Simulation summary

When one impact of a neutral 8 eV He atom on bare W(100) (incident along the normal, on a line that passes 0.70 Å from W at the top and 1.57 Å from W 1.5 Å below the top, slab at 0 K, depths below the host's highest atom, negative above it) is calculated with r2SCAN molecular dynamics (remark: one trajectory, not a mean), the distance of the incident particle from the nearest target atom 0.7 fs into the simulation is 3.49 angstrom, the distance of the incident particle from the nearest target atom 4 fs into the simulation is 2.86 angstrom, the distance of the incident particle from the nearest target atom 7.3 fs into the simulation is 2.24 angstrom, the distance of the incident particle from the nearest target atom 10.7 fs into the simulation is 1.63 angstrom, the distance of the incident particle from the nearest target atom 13.8 fs into the simulation is 1.29 angstrom and the distance of the incident particle from the nearest target atom 15.9 fs into the simulation is 1.40 angstrom.